Computed values

According to r²SCAN, a random alloy of BaMoxW1−xO4 (x = 0.1) (space group I4_1/a) has a formation energy of -2.86 eV per atom.
According to r²SCAN with HSE06 band edges, a Be_B center in Sr3BN3 (space group P4/mmm) (at the chemical potential limit most favorable to the defect) has a formation energy with Fermi level at valence band top (charge 0) of 0.66 eV and a formation energy with Fermi level at valence band top (charge -1) of 0.69 eV.
At the r²SCAN+rVV10 with HSE06 band edges level, a Si_Al center in Sr3AlSb3 (space group Cmce) shows an emission width at 300 K (hole capture at charge 0) of 0.23 eV.
At the r²SCAN+rVV10 with HSE06 band edges level, an As_Te center in hexagonal gallium monotelluride (space group P6_3/mmc) shows a transition level above valence band (0/-1) of 0.04 eV and a transition level below conduction band (0/-1) of 0.86 eV.
According to r²SCAN with HSE06 band edges, a N_O center in yavapaiite-type BaGe(PO4)2 (Wyckoff 8j, x = 0.02, y = 0.25, z = 0.32) (remark: further charges may be stable) has an emission width at 300 K (electron capture at charge 0) of 0.84 eV.
According to r²SCAN, the (10-10) facet of Nb2AlC MAX phase (space group P6_3/mmc) (top layer a half layer of C, then Nb2Al) has an outer atoms move out from slab middle (C) of -0.14 Å.
At the r²SCAN+rVV10 level, MoS2 (moly disulfide) (space group P-6m2) shows a layer electron affinity of 4.40 eV, a layer thickness between outermost nuclei of 3.11 Å, a layer strain when freed of 0.0 %, a layer spacing in the crystal of 6.41 Å and a shortest contact between layers of 3.61 Å.
According to HSE06, the (111) surface of TiWO4 (space group Cmmm) (ending in 2 O over TiW, from the bulk band edges) has an electron affinity of 4.34 eV.
At the r²SCAN+rVV10 level, the (1-10) facet of C8H8NO9Pr (space group P-1) (top layer a half layer of H, then C, H, HO, 2 H, CO, C and CHO3, from the bulk band edges) (remark: 4f levels left out) shows an electron affinity of 2.74 eV.
At the r²SCAN level, the (011) facet of Ca2MgNi2 (space group Immm) (top layer a half layer of Mg, then CaNi) shows a work function of 3.18 eV.
According to r²SCAN+rVV10 with HSE06 band edges, Dy on In's site in InAlSb2 (space group P-4m2) (in the growth that favours it most) has a formation energy with Fermi level at valence band top (charge 0) of 1.88 eV, a formation energy with Fermi level at valence band top (charge -1) of 3.49 eV and a formation energy with Fermi level at valence band top (charge -2) of 5.29 eV.
At the r²SCAN+rVV10 with HSE06 band edges level, P on S's site in Tl4SiS4 (space group Cc) (site 4a at 0.47 0.06 0.62, in the growth that favours it most) shows a formation energy with Fermi level at valence band top (charge -1) of 1.82 eV and a formation energy with Fermi level at valence band top (charge -2) of 4.44 eV.